Calculations on Al_Ti in tetragonal lead(II) titanate (No. 99) with r2SCAN (remark: this charge state isn't settled) yield a Bader charge of the Al atom (defect charge +1) of 2.59 e.
With r2SCAN, we obtain for Alᵢ in wurtzite zinc monoxide (No. 186) a Bader charge of the Al atom (defect charge +3) of 2.56 e.
Calculations on Al_Ce in cubic ceric oxide with r2SCAN yield a Bader charge of the Al atom (defect charge +3) of 2.58 e, a Bader charge of the Al atom (defect charge +2) of 2.58 e, a Bader charge of the Al atom (defect charge +1) of 2.58 e and a Bader charge of the Al atom (defect charge -1) of 2.56 e.
With r²SCAN+rVV10, we obtain for a top Al atom (originally bonded to 2 O and 2 F) carrying 1 hfac (the surface has 1 F fewer) on a-Al₂O₃ with an areal fluorine density of 7.2×10¹⁴ cm⁻² (surface unit cell of 1.11 nm²) (remark: one patch of a glass that a learned potential made; the surface is metastable, as it has a lower form) a Bader charge of the Al atom of 2.61 e, a total Bader charge of the ligands of -0.88 e, an outward displacement of the Al atom of 0.41 Å, a length of the Al atom's shortest bond to the surface of 1.78 Å and a number of the Al atom's remaining bonds to the surface of 3.
Calculations on Al_N in the TiN(001)–m-HfO₂(010)–TiN(001) capacitor stack with 7.5 surplus O per nm² (electrode termination layer at interface 1, number of Ti neighbours = 5, sheet density 9.4×10¹³/cm²) with HSE06 (remark: one site in one model; the defect moves or rebonds away from this site; includes another atom's leaving its site) yield a Bader charge of the Al atom of 2.53 e.
With r2SCAN, we obtain for Al on Ti's site in Pb2ZrTiO6 (R3m) a Bader charge of the Al atom (defect charge -1) of 2.60 e.
Calculations on a top Al atom (originally bonded to 3 N and 3 F) carrying 1 Cl (the surface has 1 F fewer) on AlN(0001), with three F for every four top Al atoms (surface unit cell of 1.33 nm²) with r²SCAN+rVV10 (remark: the polar slab has an unscreened field) yield a Bader charge of the Al atom of 2.49 e, an outward displacement of the Al atom of -0.21 Å, a length of the Al atom's shortest bond to the surface of 1.86 Å and a number of the Al atom's remaining bonds to the surface of 3.
Calculations on the Al_W defect in an MIM stack of amorphous HfO₂ between W(110) electrodes with an excess of 6.2 O/nm² (at interface 1 in the electrode's terminating plane, bound to 2 O + 6 W, defect density 8.8×10¹³ per cm²) with LAK (remark: one site in one model) yield a Bader charge of the Al atom of 1.90 e.
With r2SCAN, we obtain for Al on Ga's site in zinc-blende GaAs (F-43m) a Bader charge of the Al atom (defect charge 0) of 2.10 e.
Calculations on a top Al atom (originally bonded to 4 F and 2 O) carrying 2 Cl (the surface has 2 F fewer) on amorphous form of AlOF (1.39 nm² supercell with the surface rebuilt) with r²SCAN+rVV10 (remark: a state may be metastable; one site of one small amorphous model) yield a Bader charge of the Al atom of 2.59 e, a total Bader charge of the ligands of -1.64 e, an outward displacement of the Al atom of -0.05 Å, a length of the Al atom's shortest bond to the surface of 1.83 Å and a number of the Al atom's remaining bonds to the surface of 4.
Calculations on Alᵢ in cubic scandium sesquioxide (No. 206) with r2SCAN yield a Bader charge of the Al atom (defect charge +3) of 2.54 e, a Bader charge of the Al atom (defect charge +1) of 1.51 e and a Bader charge of the Al atom (defect charge 0) of 1.50 e.
Calculations on Al on Pt's site in a stack of monoclinic HfO2(010) between Pt(111) electrodes (at interface 1 in the electrode's terminating plane, bound to 1 O + 9 Pt, defect density 9.4×10¹³ per cm²) with PBEsol (remark: one site in one model) yield a Bader charge of the Al atom of 2.17 e.
With PBEsol, we obtain for Al on Ti's site in a stack of monoclinic ZrO2(010) between TiN(001) electrodes with 5.5 more O per nm² (1.0 Å from the electrode's outer plane at interface 1, at a site bonded to 5 N + 1 O, 9.2×10¹³ per cm²) (remark: one site in one model; the defect moves or rebonds away from this site) a Bader charge of the Al atom of 2.47 e.
Calculations on a top Al atom (originally bonded to 5 F) carrying 1 Br (the surface has 1 F fewer) on 5-coordinate surface site on α-AlF₃(01-12) (surface unit cell of 1.92 nm²) with r²SCAN+rVV10 (remark: a state may be metastable) yield a Bader charge of the Al atom of 2.64 e, an outward displacement of the Al atom of 0.10 Å, a length of the Al atom's shortest bond to the surface of 1.75 Å and a number of the Al atom's remaining bonds to the surface of 5.
Calculations on Alᵢ in m-hafnium(IV) oxide with r2SCAN yield a Bader charge of the Al atom (defect charge +3) of 2.56 e and a Bader charge of the Al atom (defect charge +1) of 1.70 e.
Calculations on Al_Ga in α-gallium sesquioxide with r2SCAN yield a Bader charge of the Al atom (defect charge 0) of 2.60 e.